Calculated properties

hexagonal WS2 (0001) on a tetragonal ZrO2 (101) substrate was studied in r2SCAN+rVV10, where its W_sep equals 0.352 J/m^2, its shortest distance across the interface equals 2.93 angstrom and its interfacial dipole energy equals 0.0122 eV.
W (100) [Im-3m] on a tetragonal SrNb4O6 (001) substrate was studied in r2SCAN+rVV10, where its W_sep equals 2.52 J/m^2, its shortest distance across the interface equals 2.12 angstrom and its interfacial contact potential equals 1.53 eV.
rhombohedral Bi4Se3 (0001) on an orthorhombic MoO3 (100) substrate was studied in r2SCAN+rVV10 (remark: this method failed a lab check: work of separation), where its W_sep equals 0.380 J/m^2.
Within r2SCAN+rVV10 with HSE06 band edges, tetragonal SnO2 (100)/cubic SrTe (100) is found to have a valence-band offset (film minus the substrate) of -2.71 eV and a conduction-band offset (film minus the substrate) of -2.05 eV.
B1 Er2 Ir6 [Fm-3m] was studied in PBEsol, where its average volume per atom equals 15 A^3/atom.
cubic Co2MnSi (111) on a hexagonal ZnS (0001)A [4H polytype] substrate was studied in r2SCAN+rVV10, where its shortest distance across the interface equals 2.28 angstrom and its interfacial dipole energy equals -0.384 eV.
Fm-3m NaCl(110) on Pnma SrTa2O6(100) was studied in r2SCAN+rVV10, where its W_sep equals 0.897 J/m^2, its shortest distance across the interface equals 2.19 angstrom and its interfacial dipole energy equals -0.224 eV.
cubic Fe (110) on a trigonal GeO2 (10-11) substrate was studied in r2SCAN+rVV10, where its shortest distance across the interface equals 2.00 angstrom.
cubic PtIn2 (111)/cubic BeS (111)B was studied in r2SCAN+rVV10 with HSE06 band edges (remark: this method failed a lab check: a barrier's change between two metals on one substrate), where its E_c − E_F at the interface equals 1.97 eV and its E_F − E_v at the interface equals 2.11 eV.
Within r2SCAN+rVV10, HfS2 on WTe2 (remark: unreliable, as it has next to no gap) is found to have a binding energy between the layers of 15.9 meV/Å^2, an interfacial distance of 3.58 angstrom and an interface dipole potential step of 0.194 eV.
P-3m1 SrZn2As2(0001) on P63mc ZnS(0001)A [4H polytype] was studied in r2SCAN+rVV10 with HSE06 band edges, where its valence-band offset (film minus the substrate) equals 1.58 eV and its conduction-band offset (film minus the substrate) equals -0.771 eV.
P-4m2 InGaAs2(100) [zincblende (110)] on F-43m InP(110) was studied in r2SCAN+rVV10 with HSE06 band edges, where its valence-band offset (film minus the substrate) equals 0.520 eV and its conduction-band offset (film minus the substrate) equals -0.303 eV.